DFT results

At the rev-vdW-DF2 level, tetragonal lanthanum rhodium aluminum germanide La₂Rh₄AlGe₃ in P4̄m2, #115 shows a DOS within ~0.4 eV of E_F of 0.640 states/eV per atom.
At the HSE06 level, a neutral Ga monovacancy (V_Ga) (12-fold site) in hexagonal Ir-Ga compound IrGa₂ in P6̄2m, #189 (27-atom simulation cell) shows a DOS within ~0.4 eV of E_F of 0.255 states/eV per atom.
According to r²SCAN, F on the N site (F_N) in orthorhombic zirconium ruthenium nitride Zr₄RuN₂ in Cmcm, #63 (1-in-8 replacement) has a DOS within ~0.4 eV of E_F of 0.465 states/eV per atom.
At the PBEsol level, Cr on the Cu site (Cr_Cu) in L21 TiCu₂Al (1-in-16 replacement) shows a DOS within ~0.4 eV of E_F of 0.465 states/eV per atom.